Calculated properties

Within DFT (r2SCAN), a Ga atom (bonded to 4 O; 2.40 Å from the defect) at interstitial H (charge -1; as a hydroxyl; nearest metals Ga at 2.4 Å, Ga at 2.4 Å, Zn at 2.6 Å, Zn at 3.1 Å and Zn at 3.1 Å) in amorphous-phase InGaZnO₄ (remark: not checked against measurements; a learned potential made the glass; metals trap two of the electrons, and in HSE06 such forms are almost never as stable as charge +1; includes a lasting rearrangement of the glass; without the cell's charged background, about 0.2 eV higher per unit of positive charge; with the core hole its sign may differ) is found to have a Ga 1s XPS binding energy shift (initial-state approximation) referenced to the mean of all Ga sites in the defect-free film of -0.12 eV and a defect-induced initial-state shift in the Ga 1s binding energy of the same atom of 0.17 eV. A Ga atom (bonded to 4 O; 1.73 Å from the defect) at an O vacancy (charge +2; the missing O was bonded to 3 Ga; nearest metals Ga at 1.7 Å, Ga at 1.9 Å, Zn at 3.1 Å, Zn at 3.3 Å and Ga at 3.4 Å) in amorphous oxide with a metal composition of In:Ga:Zn = 1:3:2 was studied in DFT (r2SCAN) (remark: not checked against measurements; a learned potential made the glass; includes a lasting rearrangement of the glass; without the cell's charged background, about 0.2 eV higher per unit of positive charge; with the core hole its sign may differ), where its Ga 1s XPS binding energy shift (initial-state approximation) referenced to the mean of all Ga sites in the defect-free film equals 0.45 eV and its defect-induced initial-state shift in the Ga 1s binding energy of the same atom equals 0.61 eV. Within DFT (r2SCAN), a Ga atom (bonded to 6 O; 3.94 Å from the defect) at interstitial H (charge -1; as H on metal; nearest metals Ga at 1.7 Å, Ga at 1.8 Å, Ga at 2.6 Å, Ga at 3.2 Å and Ga at 3.4 Å) in amorphous-phase Ga₂O₃ (remark: not checked against measurements; a learned potential made the glass; usually not the lowest form at this charge; without the cell's charged background, about 0.2 eV higher per unit of positive charge; with the core hole its sign may differ) is found to have a Ga 1s XPS binding energy shift (initial-state approximation) referenced to the mean of all Ga sites in the defect-free film of -0.52 eV and a defect-induced initial-state shift in the Ga 1s binding energy of the same atom of -0.17 eV.